Simulation summary

Task: estimate the transition-state theory on rev-vdW-DF2//r²SCAN+rVV10 result for the reaction Hf(MeCp)2Me(OMe) → Hf(MeCp)2(OMe)* + Me* (Hf(MeCp)2Me(OMe) = methoxo(methyl)bis(methylcyclopentadienyl)hafnium) on bare amorphous HfO2 substrate (1.19 nm² cell, gas at 10 Pa) (remark: this method missed its lab check on sticking probabilities; crowded by its periodic images; no saddle was found; one patch of a glass that a learned potential made; the adsorbed molecule has a nearly broken bond).
Answer: base-10 logarithm of the per-site forward rate in s⁻¹ at 250 °C, assuming no reverse reaction 4.1

Q: What does transition-state theory on HSE06-D3(BJ)//r²SCAN+rVV10 give for the reaction MoOCl(μ-O)* + H2 → MoHCl(OH)(μ-O)* on Si(100)-(2×1), with one H on each dimer atom, carrying the product of Si-H* + MoO2Cl2 → Si-MoO2Cl* + HCl (with one of its O inserted into a bond of the surface) (1.18 nm² cell, gas at 10 Pa) (remark: not checked against measurements; a barrierless path may exist; a spin crossing wasn't calculated; a structure isn't fully relaxed; its electronic state is in doubt; the path was followed in a higher electronic state; the precursor's own reaction is doubtful)?
A: The base-10 logarithm of the per-site forward rate in s⁻¹ at 250 °C, assuming no reverse reaction is -5.5.

Q: What does transition-state theory on optB88-vdW//r²SCAN+rVV10 give for the reaction MoCl5 → MoCl4* + Cl* at a full inhibitor layer of (dimethylamino)trimethylsilane (bound by SiMe3(NMe2) → SiC5H14N* + H*; 2.7 per nm²), less one molecule per cell, on pristine Si–Co–Si trilayer-terminated CoSi2(111) (1.10 nm² cell, gas at 10 Pa) (remark: not checked against measurements; from a constrained structure, not a true saddle; the adsorbed precursor is ionized, so this holds only at about one per cell; with estimated vibrations)?
A: The base-10 logarithm of the per-site forward rate in s⁻¹ at 400 °C, assuming no reverse reaction is 4.1.

Task: estimate the transition-state theory on ωB97M-V//r²SCAN+rVV10 result for the reaction [C2H5O]* + HfCl4 → Cl* + [C2H5O]HfCl3 at a full inhibitor layer of ethanol (bound by EtOH + OH* → C2H5O* + H2O; 3.4 per nm²), less one molecule per cell, on amorphous MoO3 with an OH density of 4.1 nm⁻², as a model of native Mo oxide (1.46 nm² cell, gas at 10 Pa) (remark: not checked against measurements; no saddle was found; one patch of a glass that a learned potential made; the products lie above the transition state; with estimated vibrations).
Answer: base-10 logarithm of the per-site forward rate in s⁻¹ at 250 °C, assuming no reverse reaction 4.1